Calculated properties

1. Sc<sub>2</sub>TiInN (scandium titanium indium nitride) (P4/mmm): optPBE-vdW (remark: doubtful: the cell and its end members may not have kept one structure) Ti<sub>3</sub>InN–Sc<sub>3</sub>InN mixing energy (Pm-3m endmembers as reference) 23.84 meV per atom